DFT results

Q: What does DFT-PBEsol give for Zr6In2N [Fm-3m, no. 225]?
A: The average volume per atom is 19.7 Å^3/atom.

Q: What does DFT-PBEsol give for PbSnS2 [R-3m, no. 166]?
A: The average volume per atom is 24.7 Å^3/atom.

Task: estimate the PET-MAD-S 1.6 (machine-learned potential) result for Ga3Al3B2As8 [R3m, no. 160].
Answer: average volume per atom 20.5 Å^3/atom

Task: estimate the DFT (r2SCAN) result for chalcopyrite CdSiAs2.
Answer: average volume per atom 23.9 Å^3/atom